Simulation summary

r2SCAN predicts that the (101) surface of NaLi3Ge2 (space group Pnma) (ending in Li over Ge) has a surface energy per unit area of 0.55 J m⁻².

r2SCAN gives the (100) facet of cubic Er5Mg24 (space group I-43m) (outermost layer 2 Mg, subsurface 2 Er) a surface energy per unit area of 0.99 J m⁻².

r2SCAN gives the (011) facet of orthorhombic Co4Ni3 (space group Immm) (outermost layer half a plane of Ni, subsurface Ni and Co) a surface energy per unit area of 2.69 J m⁻².

r2SCAN+U gives the (001) surface of ZrVO4 (space group I41/a) (ending in 2 O over ZrV) a surface energy per unit area of 1.05 J m⁻².